r2SCAN+rVV10 gives the reaction O-AlMeCl* + N2H4 → O-AlCl(NHNH2)* + CH4 (co-reactant's ligand exchange; following O-H* + AlMe2Cl → O-AlMeCl* + CH4; the grafted Al is bonded to one O and one OH of the surface) on α-cristobalite SiO2(101) with 4.9 single silanols per nm² (1.63 nm² cell) (remark: charges from the smooth valence density) a transition-state Bader charge of the reacting oxygen atom of -1.51 e, a transition-state Bader charge of the reacting aluminum atom of 2.42 e, a transition-state Bader charge of the reacting carbon atom of -0.66 e and a transition-state Bader charge of the reacting nitrogen atom of -1.12 e.